DFT-r2SCAN run on amorphous gallium zinc oxide with an atomic Ga:Zn ratio of 5:1, O atom (bonded to 2 Ga and 2 Zn; 2.85 Å from the defect) at an O vacancy holding one H (charge -1; as H on metal; the missing O was bonded to 3 Ga; nearest metals Ga at 1.6 Å, Ga at 2.1 Å, Ga at 2.2 Å, Zn at 3.2 Å and Ga at 3.6 Å) (remark: such values missed their lab check; a learned potential made the glass; metals trap two of the electrons) finished: ¹⁷O quadrupole coupling constant (C_Q) = 2.87 MHz, η (EFG) = 0.72
HSE06 on r²SCAN geometries run on a-InGaZnO (In:Ga:Zn = 2:1:3), O atom (bonded to 1 In, 1 Ga and 2 Zn; 3.90 Å from the defect) at interstitial H (charge +1; as a hydroxyl; nearest metals In at 2.5 Å, In at 2.6 Å, Ga at 2.6 Å, Zn at 2.7 Å and In at 2.7 Å) (remark: such values missed their lab check; a learned potential made the glass) finished: ¹⁷O quadrupole coupling constant (C_Q) = -2.38 MHz
HSE06 on r²SCAN geometries run on amorphous gallium zinc oxide with an atomic Ga:Zn ratio of 2:1, O atom (bonded to 2 Ga and 1 Zn; 2.78 Å from the defect) at interstitial H (charge -1; as H on metal; nearest metals Ga at 1.6 Å, Zn at 2.1 Å, Zn at 2.8 Å, Ga at 2.9 Å and Zn at 3.5 Å) (remark: such values missed their lab check; a learned potential made the glass; usually not the lowest form at this charge; includes a lasting rearrangement of the glass) finished: ¹⁷O quadrupole coupling constant (C_Q) = 5.81 MHz
LAK on r²SCAN geometries run on a-InGaZnO (In:Ga:Zn = 3:1:1), O atom (bonded to 3 In and 1 Ga; 3.99 Å from the defect) at interstitial H (charge -1; as H on metal; nearest metals In at 1.7 Å, Ga at 2.4 Å, Ga at 2.9 Å, In at 2.9 Å and In at 3.2 Å) (remark: such values missed their lab check; a learned potential made the glass; usually not the lowest form at this charge) finished: ¹⁷O quadrupole coupling constant (C_Q) = 2.36 MHz
LAK on r²SCAN geometries run on amorphous indium zinc oxide with an atomic In:Zn ratio of 1:3, O atom (bonded to 2 In and 2 Zn; 3.39 Å from the defect) at interstitial H (charge +1; as a hydroxyl; nearest metals Zn at 2.4 Å, Zn at 2.5 Å, In at 2.6 Å, In at 2.7 Å and In at 2.7 Å) (remark: such values missed their lab check; a learned potential made the glass) finished: ¹⁷O quadrupole coupling constant (C_Q) = 2.56 MHz
LAK on r²SCAN geometries run on amorphous gallium zinc oxide with an atomic Ga:Zn ratio of 1:5, O atom (bonded to 1 Ga and 2 Zn; 3.43 Å from the defect) at interstitial H (charge +1; as a hydroxyl; nearest metals Zn at 2.5 Å, Zn at 2.6 Å, Zn at 2.6 Å, Zn at 2.7 Å and Zn at 2.7 Å) (remark: such values missed their lab check; a learned potential made the glass; includes a lasting rearrangement of the glass) finished: ¹⁷O quadrupole coupling constant (C_Q) = 2.28 MHz
DFT-r2SCAN run on Ga₂O₃ in the amorphous phase, O atom (bonded to 3 Ga; 2.92 Å from the defect) at an O vacancy (charge +2; the missing O was bonded to 3 Ga; nearest metals Ga at 1.9 Å, Ga at 2.2 Å, Ga at 2.9 Å, Ga at 3.0 Å and Ga at 3.2 Å) (remark: such values missed their lab check; a learned potential made the glass; includes a lasting rearrangement of the glass) finished: ¹⁷O quadrupole coupling constant (C_Q) = 5.70 MHz, η (EFG) = 0.62
HSE06 on r²SCAN geometries run on amorphous In-Ga-Zn oxide (In:Ga:Zn = 2:3:1), O atom (bonded to 1 In and 2 Ga; to 2 In and 2 Ga without the defect; 3.85 Å from the defect) at an O vacancy (charge +2; the missing O was bonded to 2 In and 1 Ga; nearest metals In at 2.1 Å, In at 2.4 Å, Ga at 2.8 Å, Ga at 3.1 Å and Zn at 3.3 Å) (remark: such values missed their lab check; a learned potential made the glass; includes a lasting rearrangement of the glass) finished: ¹⁷O quadrupole coupling constant (C_Q) = 5.11 MHz
DFT-r2SCAN run on a-InGaZnO (In:Ga:Zn = 1:3:2), O atom (bonded to 1 In and 2 Ga; 3.14 Å from the defect) at an O vacancy holding one H (charge -1; as H on metal; the missing O was bonded to 2 Ga and 1 Zn; nearest metals Ga at 1.5 Å, Ga at 1.6 Å, Zn at 2.0 Å, Ga at 3.5 Å and Zn at 3.5 Å) (remark: such values missed their lab check; a learned potential made the glass; metals trap two of the electrons, and in HSE06 such forms are almost never as stable as charge +1) finished: ¹⁷O quadrupole coupling constant (C_Q) = 4.92 MHz, η (EFG) = 0.37
DFT-r2SCAN run on In₂O₃ in the amorphous phase, O atom (bonded to 3 In; 2.04 Å from the defect) at an O vacancy (charge +2; the missing O was bonded to 3 In; nearest metals In at 2.2 Å, In at 2.3 Å, In at 2.4 Å, In at 3.1 Å and In at 3.2 Å) (remark: such values missed their lab check; a learned potential made the glass; the sign means little, as η is near 1) finished: ¹⁷O quadrupole coupling constant (C_Q) = 4.10 MHz, η (EFG) = 0.94
DFT-r2SCAN run on a-InGaZnO (In:Ga:Zn = 3:1:2), O atom (bonded to 1 Ga and 2 Zn; 2.82 Å from the defect) at an O vacancy with one H 2.8 Å away (charge -1; as H on metal; the missing O was bonded to 2 In, 1 Ga and 1 Zn; the metals nearest to the vacant site are In at 1.5 Å, In at 2.1 Å, Zn at 2.2 Å, Ga at 2.2 Å and Ga at 3.4 Å) (remark: such values missed their lab check; a learned potential made the glass; metals trap two of the electrons, and in HSE06 such forms are almost never as stable as charge +1) finished: ¹⁷O quadrupole coupling constant (C_Q) = 5.01 MHz, η (EFG) = 0.85
DFT-r2SCAN run on amorphous indium gallium oxide with an atomic In:Ga ratio of 2:1, O atom (bonded to 3 In and 1 Ga; 3.58 Å from the defect) at interstitial H (charge -1; as a hydroxyl; nearest metals Ga at 2.5 Å, In at 2.6 Å, In at 2.7 Å, Ga at 2.8 Å and In at 3.5 Å) (remark: such values missed their lab check; a learned potential made the glass; it may ionize in a larger cell; metals trap two of the electrons, and in HSE06 such forms are almost never as stable as charge +1) finished: ¹⁷O quadrupole coupling constant (C_Q) = 3.63 MHz, η (EFG) = 0.45